{"compound": "Sb2 Se7 Si1", "space_group": "P2_1, No. 4", "method": "r²SCAN+rVV10", "density ρ [g cm⁻³]": 4.77, "E_compound − E_competing phases [meV atom⁻¹]": 60, "cohesive energy [eV per atom]": 3.17}
{"compound": "Nb3N", "space_group": "C2221", "method": "PBEsol", "bulk modulus B [GPa]": 228}
{"compound": "B1 Cr6", "space_group": "P4/mmm, No. 123", "method": "r²SCAN", "density ρ [g cm⁻³]": 6.26, "E_compound − E_competing phases [meV atom⁻¹]": 245, "cohesive energy [eV per atom]": 3.75, "total density of states (TDOS) at E_F [per eV per atom]": 0.19}
{"compound": "LiMnO2", "space_group": "I41/a", "method": "r²SCANh", "magnetic moment [μB/atom]": 0.00}